{"compound": "reaction TiCp2* → Ti(cyclo[CCHCHCHCH])(Cp)* + H* on Al-terminated Al3Ti(110)", "method": "rev-vdW-DF2", "remark": "this method puts whole depositions too far uphill; a bond is so stretched that an adsorbate may be little more than its pieces", "reaction energy with each species adsorbed separately [eV]": -0.30}
{"compound": "reaction MoCp(CO)2(NO)* + O* → MoCp(CO)(NO)* + CO2* on Mo(321)", "method": "optB88-vdW//rev-vdW-DF2", "remark": "this method puts whole depositions too far uphill", "reaction energy with each species adsorbed separately [eV]": 1.02}
{"compound": "reaction RuCl4* + H* → RuCl3* + HCl* on Al-terminated RuAl(100)", "method": "optB88-vdW//rev-vdW-DF2", "remark": "this method puts whole depositions too far uphill; a bond is so stretched that an adsorbate may be little more than its pieces", "reaction energy with each species adsorbed separately [eV]": 1.69}
{"compound": "H-transfer step from adsorbed CH2CHCH2 to the Ir(211) surface, CH2CHCH2* → CH2CCH2* + H*", "method": "optB88-vdW//rev-vdW-DF2", "remark": "not checked against measurements", "reaction energy with each species adsorbed separately [eV]": 0.20}
{"compound": "H-transfer step from adsorbed CH3CHCH2 to the Rh(211) surface, CH3CHCH2* → CH2CHCH2* + H*", "method": "RPBE//rev-vdW-DF2", "remark": "not checked against measurements", "reaction energy with each species adsorbed separately [eV]": -0.37}
{"compound": "the reaction SiBrCl* → SiBr* + Cl* on Si-terminated TiSi(210) (axes b < c < a)", "method": "rev-vdW-DF2", "remark": "not checked against measurements", "reaction energy with each species adsorbed separately [eV]": 0.03}
{"compound": "the reaction COH* → OH* + C* on Sc/Si-terminated ScSi(010) (axes c < a < b)", "method": "optB88-vdW//rev-vdW-DF2", "remark": "not checked against measurements; the program warned about an electronic state", "reaction energy with each species adsorbed separately [eV]": -1.72}
{"compound": "decomposition of surface-bound CNH to NH* and a carbon adatom on Si-terminated C54 TiSi2 (111)", "method": "r2SCAN+rVV10//rev-vdW-DF2", "remark": "not checked against measurements; the surface itself rearranges", "reaction energy with each species adsorbed separately [eV]": -1.14}
{"compound": "amorphous SiO2 with 4.1×10¹⁴ OH/cm²", "system": "reaction [C2H3O2]* + Ti(NMe2)4 → NMe2* + [C2H3O2]Ti(NMe2)3 (Ti(NMe2)4 = tetrakis(dimethylamido)titanium) at a full inhibitor layer of acetic acid (bound by AcOH + OH* → C2H3O2* + H2O; 3.4 per nm²), 1.45 nm² cell", "method": "HSE06-D3(BJ)//r2SCAN+rVV10", "remark": "not checked against measurements; one patch of a glass that a learned potential made; the slab has a lower form", "ΔE_rxn (separated reactants → adsorbed products) [eV]": -0.06}
{"compound": "amorphous Al2O3 with 7.2×10¹⁴ OH/cm²", "system": "reaction [C2H5O]* + HfCl4 → Cl* + [C2H5O]HfCl3 at a full inhibitor layer of ethanol (bound by EtOH + OH* → C2H5O* + H2O; 5.4 per nm²), less one molecule per cell,, 1.11 nm² cell", "method": "HSE06-D3(BJ)//r2SCAN+rVV10", "remark": "not checked against measurements; one patch of a glass that a learned potential made; the slab has a lower form", "net reaction energy with reactants and products at infinite separation [eV]": 0.12}
{"compound": "reaction Al(CH3CH(CH2)CH3)(CH3)* → Al(CH3CH(CH2)CH3)* + CH3* on Al-terminated γ-TiAl(110)", "method": "optB88-vdW//rev-vdW-DF2", "remark": "this method puts whole depositions too far uphill", "reaction energy with each species adsorbed separately [eV]": -0.07}
{"compound": "the reaction BH2OH* → BHOH* + H* on Ru(0001)", "method": "optB88-vdW//rev-vdW-DF2", "remark": "not checked against measurements; a bond is so stretched that an adsorbate may be little more than its pieces", "reaction energy with each species adsorbed separately [eV]": -0.21}
{"compound": "non-crystalline Si2N2O", "system": "reaction Si-N + HF → Si-F + H-N of one molecule with one Si-N bond, at one 1.73 Å bond picked for a low transition state, with the attacked Si bonded to 3 O and 1 N, and the leaving N to 3 Si at angles of 116° and 123° to the bond", "method": "r2SCAN+rVV10", "remark": "this method missed its lab check on reaction energies; a learned potential made the glass; the attacked bond doesn't fully break", "product-state energy with the free molecule plus empty glass as the zero of energy (negative = more stable) [eV]": -0.52}
{"compound": "CH2NH* → CHNH* + H* on the Al-terminated Al3Ta(110) surface", "method": "rev-vdW-DF2", "remark": "not checked against measurements", "reaction energy with each species adsorbed separately [eV]": 0.68}
{"compound": "bare (100) face of TiN", "system": "reaction EtOH → OEt* + H* (by O-H scission, with the H going to the surface's N; EtOH = ethanol), 1.16 nm² cell", "method": "rev-vdW-DF2//r2SCAN+rVV10", "remark": "not checked against measurements", "ΔE_rxn (separated reactants → adsorbed products) [eV]": -0.66}
{"compound": "CHCHCH* fragmentation step giving C2H2* + CH* on a θ-CuAl2(001) slab terminated by Al", "method": "RPBE//rev-vdW-DF2", "remark": "not checked against measurements", "reaction energy with each species adsorbed separately [eV]": 0.09}
{"compound": "*SiI2N(C(CH3)(NCH3))(CH3) dissociation to *Me-amd + *SiI2 on the Ni termination of δ-Ni2Si(100) (unit cell with b < a < c)", "system": "Me-amd: N,N'-dimethylacetamidinate", "method": "rev-vdW-DF2", "remark": "not checked against measurements; a bond is so stretched that an adsorbate may be little more than its pieces", "reaction energy with each species adsorbed separately [eV]": -0.50}
{"compound": "I-transfer step from adsorbed CoI2 to the Co(0001) surface, CoI2* → CoI* + I*", "method": "RPBE//rev-vdW-DF2", "remark": "this method puts whole depositions too far uphill", "reaction energy with each species adsorbed separately [eV]": 0.02}
{"compound": "the reaction CH3C(C)CH3* + O* → CH3C(C)CH2* + OH* on W(110)", "method": "RPBE//rev-vdW-DF2", "remark": "not checked against measurements", "reaction energy with each species adsorbed separately [eV]": 0.76}
{"compound": "clean Si(001)-2×1 whose outermost atomic layer is Bi", "system": "reaction 2 Bi (top layer) → Bi2(g) + a dimer vacancy (desorption of a group V dimer) at the two atoms of one dimer (bare Bi and bare Bi), 2.36 nm² cell", "method": "rev-vdW-DF2//r2SCAN+rVV10", "remark": "not checked against measurements; for the first to leave a perfect terrace; its electronic state is in doubt", "reaction energy to the separated products [eV]": 3.14}
{"compound": "splitting of Ir(CH3)F5* into IrF5* + CH3* on the mixed aluminum/iridium-terminated IrAl(110) surface", "method": "r2SCAN+rVV10//rev-vdW-DF2", "remark": "this method puts whole depositions too far uphill", "reaction energy with each species adsorbed separately [eV]": -1.13}
{"compound": "otherwise clean Si0.5Ge0.5(001) in its 2×1 reconstruction", "system": "reaction H* + H* → H2(g) (recombinative desorption) at neighbouring atoms of two dimers in one row (Si-H and Si-H), 2.46 nm² cell", "method": "rev-vdW-DF2//r2SCAN+rVV10", "remark": "not checked against measurements; one random arrangement of the alloy", "reaction energy to the separated products [eV]": 1.57, "ΔEr to the adsorbed product state, prior to desorption [eV]": 1.51, "energy of desorption of the gaseous product [eV]": 0.06}
{"compound": "amorphous MoO3 with 4.1 OH/nm² (model of the native oxide on Mo)", "system": "reaction O-H* + Hf(NEtMe)4 → O-Hf(NEtMe)3* + HNEtMe (Hf(NEtMe)4 = tetrakis(ethylmethylamido)hafnium), 1.46 nm² cell", "method": "HSE06-D3(BJ)//r2SCAN+rVV10", "remark": "not checked against measurements; one patch of a glass that a learned potential made", "ΔE_rxn (separated reactants → adsorbed products) [eV]": -2.48, "net reaction energy with reactants and products at infinite separation [eV]": -1.73, "energy required to desorb the gaseous product [eV]": 0.75}
{"compound": "HfHCl(ads) → HfH(ads) + Cl(ads) on HfN(100) with mixed Hf/N termination", "method": "r2SCAN+rVV10//rev-vdW-DF2", "remark": "this method puts whole depositions too far uphill; the program warned about an electronic state", "reaction energy with each species adsorbed separately [eV]": 0.80}